First-principles data

Compound	Space group	Case	Theory	Remark	Result
H3PO4-promoted aqueous hydrolysis of the Si–O bond in the borosilicate glass model cluster Si(OH)3–OB(OH)2	-	associative attack at 1 molar etchant, with 3 more water molecules included explicitly	PBE0-D3(BJ)/SMD//B3LYP-D4	this method missed its lab check	reactant-complex free energy at 25 °C, referenced to the free reactants 15.2 kJ/mol; ΔG‡(TS1) vs. separated reactants (Si–O formation, 25 °C) 67.8 kJ/mol; relative free energy ΔG of the adduct IM1 at 25 °C (separated reactants taken as zero) 54.5 kJ/mol; Gibbs free energy change from the isolated reactants to the second transition state (involving 2 H transfers) at 25 °C 62.9 kJ/mol; Gibbs free energy of the second intermediate (adduct) relative to the separated reactants at 25 °C 62.4 kJ/mol; Gibbs free energy of TS3 (Si-O bond cleavage and H transfer) relative to the separated reactants at 25 °C 61.0 kJ/mol
a free-standing (111) film of 8 cation layers cut from polar orthorhombic (Pca21) ZrO2	-	polar axis c, with 4 H2O taken up on each face per 46 Å² cell	r2SCAN+rVV10	not checked against measurements	cation sublattice layer spacing L1–L2 (L1 at the positive face of the polarization P) 2.996 Å; cation sublattice layer spacing L2–L3 (L1 at the positive face of the polarization P) 2.986 Å; cation sublattice layer spacing L3–L4 (L1 at the positive face of the polarization P) 2.985 Å; cation sublattice layer spacing L4–L5 (L1 at the positive face of the polarization P) 2.985 Å; cation sublattice layer spacing L5–L6 (L1 at the positive face of the polarization P) 2.985 Å; cation sublattice layer spacing L6–L7 (L1 at the positive face of the polarization P) 2.983 Å
CuAl	C2/m	(100) surface, outer planes as cut: Al/Cu/Cu/Al at depths of 0.0/0.9/1.0/1.9 Å, axes: 12.1 × 4.1 × 6.9 Å	r2SCAN+rVV10//rev-vdW-DF2	not checked against measurements	E_vac − E_F 4.19 eV
Si dangling bond back-bonded to three C atoms near the Al2O3/4H-SiC(0001) interface	-	0.8 Å into the 4H-SiC from interface 1, the Si face, (0001), of 4H-SiC against Al2O3, total charge 0, reaction: Si• + H2O → Si-OH + H	r2SCAN + transition-state theory with a kT/h prefactor	one path at one site in one model; an end point may not be fully relaxed; more than one step, with one saddle converged; not checked against measurements	log10 of the forward rate constant (s⁻¹) from the ZPE-corrected barrier at 125 °C 9.8; log10 of the forward rate constant (s⁻¹) from the ZPE-corrected barrier at 400 °C 11.3
non-crystalline InGaZnO4 formed by cooling at 3 kelvin per picosecond	-	O atom (bonded to 2 In and 1 Ga at 1.85 to 2.19 Å), melt-quench model no. 1, without defects	HSE06 on r2SCAN geometries	such values missed their lab check; a learned potential made the glass	C_Q (e²qQ/h) of ¹⁷O 3.84 MHz
gaseous Mg(OH)(OMe)	-	name: hydroxo(methoxo)magnesium	ωB97X-D3(BJ)	-	energy of zero-point vibrations 1.454 eV; harmonic wavenumber of the lowest-frequency vibration 76 cm⁻¹; highest vibrational frequency in the harmonic approximation 4082 cm⁻¹
fluorinated wz-ZnO(0001) (initially 5.6 μ-F/nm²) with 1.8 O/nm² replaced at 2 F per O	-	reaction O(surface) + 2 HF(g) → 2 F(surface) + H2O(g), A = 1.08 nm² per surface cell	HSE06//r2SCAN+rVV10	not checked against measurements; a rebuilt layer, which a real surface needn't reach; the polar slab has an unscreened field	mean ΔE_rxn from zero up to this coverage -1.61 eV; avg. reaction energy, initial coverage 0.9 nm⁻², final coverage as stated -1.51 eV
SiMe2(NMe2)2 adsorbed on a free monolayer of WSe2	-	coverage 0.66 per nm², intact	HSE06-D3//r2SCAN+rVV10	not checked against measurements	adsorption energy, negative when adsorption is favourable -0.81 eV
hexagonal La2O3(0001) surface with a hydroxyl density of 10.0 OH/nm²	-	reaction O-H* + SiMe3(NMe2) → O-SiMe3* + HNMe2 (SiMe3(NMe2) = (dimethylamino)trimethylsilane), slab cell with a surface area of 1.20 nm²	r2SCAN+rVV10	the slab has a lower form; the surface has many forms, and lower ones may exist	r(Si–O) for the bond formed, product structure 1.62 Å
ZrO2:Gd (Pca2₁, 18.8% cation-site substitution, 4.69% of O sites vacant for charge balance)	-	cell and ions relaxed to zero stress, single Zr26Gd6O61 SQS cell, single-domain state, 1 along the long axis, 3 along P measured from the fluorite phase	r2SCAN+rVV10	not checked against measurements; the polar phase is strongly distorted; a more distorted form of the stress-free polar phase is lower; linear only in small strains	d31 2.3 pm/V; d32 -1.9 pm/V; d15 2.3 pm/V; d24 11.9 pm/V
L10 TiGa	-	no grain boundaries, completely diffuse surface scattering, orientation average	PBEsol + a Boltzmann size-effect model	not checked against measurements; its bulk resistivity comes from a calculation that missed its lab check	square-wire resistivity at 295 K and 5 nm linewidth 37.6 μΩ-cm; square-wire resistivity at 295 K and 10 nm linewidth 27.0 μΩ-cm; square-wire resistivity at 295 K and 20 nm linewidth 21.7 μΩ-cm; square-wire resistivity at 295 K and 50 nm linewidth 18.7 μΩ-cm
EtSH adsorbed on bare monoclinic HfO2(-111)	-	coverage 0.76 per nm², reacted: split into C2H5S (on Hf) and H (on O), 1 S-H bond opened	rev-vdW-DF2//r2SCAN+rVV10	not checked against measurements; other products may be lower	ΔE_ads, reactive, from the gas phase (exothermic < 0) -1.41 eV
Si dangling bond (backed by two Si and one O) with added H near the interface of HfO2/nitrided SiO2 on Si(001)	-	0.4 Å deep in Si, interface 1, top SiO2/Si(001) interface	HSE06	one site in one model; a lower structure may be missing; this method missed its lab check	energy of passivation with H2 molecules as the source or sink of atoms (E_F midway between the Si VBM and CBM, negative if exothermic) -1.36 eV
amorphous Si3N4 with 4.3 NH2 and 4.3 NH per nm²	-	reaction [C4H6O2]H* + RuO4 → [C4H6O2]ORuO2(OH)* at a full inhibitor layer of butanoic acid (bound by nPrCOOH + NH2* → C4H7O2* + NH3; 4.3 per nm²), less one molecule per cell,, 1.16 nm² cell, gas at 10 Pa	transition-state theory on HSE06-D3(BJ)//r2SCAN+rVV10	not checked against measurements; its edge-sharing tetrahedra may be unusually reactive; its electronic state is in doubt; one patch of a glass that a learned potential made; the slab has a lower form; with estimated vibrations	log₁₀ of the net reaction rate per surface site (s⁻¹) at 150 °C, side reactions ignored -5.3; log₁₀ of the net reaction rate per surface site (s⁻¹) at 250 °C, side reactions ignored -4.1; log₁₀ of the net reaction rate per surface site (s⁻¹) at 350 °C, side reactions ignored -3.3
amorphous indium zinc oxide with an atomic In:Zn ratio of 1:2	-	Zn atom (bonded to 4 O; 3.90 Å from the defect) at an O vacancy (charge +2; the missing O was bonded to 1 In and 3 Zn; nearest metals Zn at 2.0 Å, Zn at 2.2 Å, In at 2.4 Å, Zn at 2.7 Å and Zn at 3.3 Å)	r²SCAN	such values missed their lab check; a learned potential made the glass; includes a lasting rearrangement of the glass	⁶⁷Zn quadrupole coupling constant (C_Q) -27.7 MHz; η (EFG) 0.84
aqueous reaction of water with the SiO2 model cluster Si(OH)2F-OSi(OH)3 that breaks the Si–O bond	-	associative reaction in pure water with 3 more waters included explicitly	ωB97M-V/SMD//B3LYP-D4	this method missed its lab check	third-intermediate (adduct) electronic energy relative to the reactants at infinite separation -26.0 kJ/mol; E_elec rel. to isolated reactants (TS4, Si-O breaking) -15.4 kJ/mol; electronic energy of the product complex relative to the isolated reactants -48.1 kJ/mol
clean (110) surface of tungsten	-	inhibitor layer of CF3COOH (bound by CF3COOH → C2OF3* + O* + ½ H2), inhibitor coverage 0.7 nm⁻² (molecules), 1.48 nm² cell	r2SCAN+rVV10	the first product reacted further	fractional surface coverage by the molecules' van der Waals spheres 0.19; D_max of the openings in the layer 8.8 Å; mean height of the topmost atoms of the molecules above the surface 3.7 Å
Ta2O5 in the amorphous state	-	one He atom, at rest in the deepest energy well of a single cell, centered 2.41 Å from the closest atom of the undisturbed matrix, with a closest contact of 2.46 Å between He and O	r2SCAN+rVV10	a learned potential made the glass	guest harm. vib. freq. (highest, glass fixed) 310 cm⁻¹; 2nd highest harmonic vibrational wavenumber of the guest in the rigid glass 210 cm⁻¹; 3rd highest harmonic vibrational wavenumber of the guest in the rigid glass 100 cm⁻¹
(2×1)-reconstructed Si(100) surface with each dimer atom capped by one F	-	Hf atom (bonded to 4 Cl, and to F of the surface) of intact adsorbed HfCl4, areal coverage of 0.85 per square nanometer	r2SCAN+rVV10	at best metastable, as a reacted form is lower	minimum bond distance r_min(Hf–Cl) 2.29 Å; Hf-Cl bond length (max) 2.34 Å; length of the Hf-F bond to the substrate 2.49 Å; height along the surface normal, measured from the adsorbate-free slab's topmost heavy atom 1.6 Å
clean RuAl(110)	-	surface Al atom (bonded to 6 Ru and 4 Al, and to I and Hf of the adsorbate; 0.1 Å below the adsorbate-free surface's top heavy atom; one of 2 alike) beside intact adsorbed HfI4, areal coverage of 1.00 per square nanometer	RPBE ΔSCF on r2SCAN+rVV10 geometries	its lab check passed, but had no case like this; partly dissociated, with a bond stretched by over 18%; its calibration, in a metal, may not carry over	Al 2p3/2 binding energy (referenced to the Fermi level, calibrated to one measured line) 72.11 eV
gas-phase reaction TiF4(py) → TiF4 + pyridine	-	py: pyridine	PBE0-D3(BJ)	-	d(Ti-N) to the leaving ligand in the reactant 2.305 Å; total Wiberg-Mayer bond order to the leaving ligand 0.28; reciprocal of the compliance constant of the bond that breaks 80 N/m; sum of Bader atomic charges over the leaving ligand in the reactant 0.11 e; electronic dissociation energy to frozen fragments 124 kJ/mol
a-SiO2 (4.1 OH/nm²)	-	reaction O-H* + Hf(OtBu)4 → O-Hf(OtBu)3* + tBuOH (Hf(OtBu)4 = tetrakis(tert-butoxo)hafnium) at a full inhibitor layer of (dimethylamino)trimethylsilane (bound by SiMe3(NMe2) + H* → SiC3H9* + C2H7N; 2.8 per nm²), slab cell with a surface area of 1.45 nm²	HSE06-D3(BJ)//r2SCAN+rVV10	not checked against measurements; from a constrained structure, not a true saddle; one patch of a glass that a learned potential made; the slab has a lower form	transition-state energy relative to the separated reactants 1.52 eV; ΔE‡ (from the adsorbed state) 2.41 eV
TiAs2	Pnnm	r2SCAN structure, axes c < a < b	r²SCAN	-	G/A (ballistic) across (001) 0.120 ×10¹⁵ S/m²; G/A (ballistic) across (100) 0.0805 ×10¹⁵ S/m²; G/A (ballistic) across (010) 0.152 ×10¹⁵ S/m²; G/A (ballistic) across (110) 0.108 ×10¹⁵ S/m²; G/A (ballistic) across (101) 0.119 ×10¹⁵ S/m²; G/A (ballistic) across (011) 0.124 ×10¹⁵ S/m²
one Br atom on free-standing monolayer h-BN with a divacancy	-	where it lands	HSE06-D3(BJ) on r2SCAN+rVV10 geometries	bonds of the sheet break open	total m_spin 1 Bohr magnetons; calculated HOMO–LUMO gap at the Γ point in a periodic sheet of 70 atoms 2.68 eV